DFT results

formula	space group	expt.	method	formation energy [eV per atom]
LiBaIrH6	F-43m	-	r²SCAN	-0.58
rubidium tribromide (RbBr3)	Pnnm, No. 58	RbBr3 (Pnma): formation enthalpy -100 kcal/mol, or -1.084 eV/atom (298 K)	r²SCAN	-1.05
LiCaFeAs2	P2/m	-	r²SCAN	-0.80
SrNiSi	P4/nmm	-	r2SCAN+rVV10	-0.51
Cs2MnSnCl6	P4/mmm, No. 123	-	r2SCAN+rVV10	-1.84
ThTc2Si2	I4/mmm, No. 139	-	r²SCAN	-0.69
zirconium silicon selenide (ZrSiSe)	P4/nmm, No. 129	-	rev-vdW-DF2	-1.14
K4BaSi3O9	Ama2, No. 40	-	r²SCAN	-2.75
BiGaO3	R3c	-	HSE	-1.48
L21 Cu2TiIn	-	-	r2SCAN+rVV10	-0.17
HoCu3Br6	R3, No. 146	-	r²SCAN	-1.04
CsCd2Sb2	I4/mmm, No. 139	-	r2SCAN+rVV10	-0.35
ScReC2	R-3m, No. 166	-	r²SCAN	-0.27
MoGe	P2_13, No. 198	-	r²SCAN	-0.07
SrMgSn2O6	C2/m, No. 12	-	HSE	-2.17
LaGeBO5	P31	-	r²SCAN	-2.78
CsNbMoO6	Ima2, No. 46	-	HSE	-2.35
CsLi2PS4	I-42m	-	r²SCAN	-1.08
caesium dichlorobromide (CsBrCl2)	R-3m, No. 166	-	r2SCAN+rVV10	-1.34
Nb3Pd	Pm-3n	-	r²SCAN	-0.16
Li4PdH4	P4/mmm	-	r²SCAN	-0.44
BiMgO(BO3)	Pnma, No. 62	-	r2SCAN+rVV10	-2.26
La3Ge2Cl3	C2/m	-	r2SCAN+rVV10	-1.89
Tl4SnS3	P4/ncc, No. 130	-	r2SCAN+rVV10	-0.42